DFT results

[DFT-r2SCAN] Sr3Lu4O9 [R3]: cell volume per atom = 15.5 Å³ per atom
[DFT-r2SCAN] NiZn2 [#123]: ΔEf = -0.18 eV atom⁻¹